Simulation summary

With PBEsol, we obtain for the band of the antisymmetric Si-O stretch of O bonded to two Si (one mode per cell) at the reacting site after the step O-H* + SiMe2(NMe2)2 → O-SiMe(NMe2)2* + CH4 on (101)-oriented alpha-cristobalite SiO2 with 4.9 Q3 Si-OH surface sites per nm² (cell area 1.6 nm²) (remark: not checked against measurements; the product may have lower forms) an absolute IR intensity A per cell (E-field perpendicular to the surface) of 300 km/mol. With r2SCAN+rVV10, we obtain for the band of the symmetric Mo-F stretch of F bonded to three Mo (2 modes per cell) at the reacting site after the step WF5* → WF4* + F* (earlier: WF6 dissociates at its bond to F) on Mo(110) (clean) (cell area 1.1 nm²) (remark: not checked against measurements; other bonds also changed, which the equation doesn't show; the product may have lower forms) an absolute IR intensity A per cell (E-field perpendicular to the surface) of 4.1 km/mol.